First-principles data

formula  case  functional  remark  result
reaction Ni(CH2CHCH2)(Cp)* → Ni(CH2CHCH2)* + (Cp)* on Si-terminated NiSi2(111) precovered with 5.2 I per nm²  1.15 nm² cell  RPBE//rev-vdW-DF2  DFT didn't follow the whole path; it binds differently on the clean surface; the clean surface's value is doubtful  change in apparent activation energy relative to the clean surface, both measured from the gas phase 2.06 eV
Rh(CH₂CHCH₂)(CO) adsorbate on RhSi(011) in the MnP structure type (axis setting b < a < c), Si-terminated and precovered with 6.3 Cl atoms per nm²  1.58 nm² cell  rev-vdW-DF2  this method missed its lab check on clean surfaces; it binds differently on the clean surface  change in adsorption energy relative to the clean surface (positive = weaker binding) 0.41 eV
amorphous In-Ga-Zn oxide (In:Ga:Zn = 1:4:1)  Ga atom (with a share of the trapped electrons; neighbours O at 1.89, 1.95 and 1.95 Å; nearest metal Ga at 2.59 Å; 1.56 Å from the defect) at an O vacancy (charge 0; the missing O was bonded to 2 Ga and 1 Zn; nearest metals Ga at 1.5 Å, Ga at 1.6 Å, Zn at 2.2 Å, Zn at 3.6 Å and Zn at 3.6 Å)  r2SCAN  a learned potential made the glass  change in s-orbital occupation in the atomic sphere relative to the same atom in the defect-free structure 0.09
Ge on Nb's site in amorphous NbN  mean over sites  r2SCAN  a learned potential made the glass  Q_B(Ge) 0.47 e; atomic volume of Ge from Bader analysis 14.3 Å^3; magnetic moment of the germanium atom, m(Ge) 0 Bohr magnetons; first-neighbour distance of the Ge atom 1.99 Å